Calculated properties

NbMnCo4 (space group F-43m) by r²SCAN → mean Bader basin volume (Nb) 13.8 Å³, mean Bader basin volume (Mn) 11.9 Å³, mean Bader basin volume (Co) 12.1 Å³
CuAlOSe (space group No. 129) by r²SCAN → mean Bader basin volume (Cu) 11.7 Å³, mean Bader basin volume (Al) 5.8 Å³, mean Bader basin volume (O) 12.4 Å³, mean Bader basin volume (Se) 24.3 Å³